Task: estimate the r2SCAN result for Tl2Ag2TeS (1 0 0) (space group P21/m) (remark: perhaps lowered by a distortion).
Answer: E_surf 0.2 J m-2

Task: estimate the r2SCAN+U, with HSE06's ε∞ result for NaGdFe2Ti4O12 (space group P42mc).
Answer: highest Γ-point phonon frequency including LO–TO splitting 833 1/cm and greatest of the three principal refractive indices 2.35

Q: What does r2SCAN give for Ti4GeB4N (space group R3m)?
A: The electrical resistivity due to phonon scattering at 300 K in the direction of highest conductivity, calculated with r²SCAN is 20.13 uOhm cm, the ratio of the largest to the smallest principal resistivity calculated with r2SCAN is 1.52, the electrical resistivity due to phonon scattering at 77 K, calculated with Ziman's formula and the r2SCAN functional is 1.87 uOhm cm, the phonon-limited TCR at 300 K is 0.454 % per K, the Drude momentum relaxation time at T = 300 K calculated with r²SCAN is 13.8 fs and the unscreened plasma frequency ωp from the r²SCAN functional is 3.94 eV.

Q: What does r2SCAN give for BaLaScTiO6 (space group R3)?
A: The E_form is -3.6 eV per atom.